First-principles data

- AgAuInGaO4 (P2/m): HSE06 hybrid DFT magnetic moment 0.00 μB per atom
- La3ThO5N (P2_1/m, monoclinic): r2SCAN meta-GGA magnetic moment 0.00 μB per atom